Simulation summary

| compound | space group | functional | calculated direct band gap [eV] |
|---|---|---|---|
| Br3 C1 Eu2 Li1 N2 | Fd-3m, No. 227 | HSE | 3.13 |